Compound, Symmetry, Case, Functional, Result
ordered Sn0.1Si0.9, No. 82, -, PBEsol, formation energy 0.0 eV per atom
N2TaZr, No. 187, -0.75% uniaxial strain along [11-20], PET-MAD-S 1.6 (machine-learned potential), lowest optical phonon at the zone centre (negative if imaginary) 154.4 cm⁻¹
ordered In0.25Ga0.75P, No. 160, -, r2SCAN+rVV10, mean electron effective mass 0.17 electron masses
FeMnNiPt, No. 99, -, PBEsol, net magnetic moment 1.8 μB per atom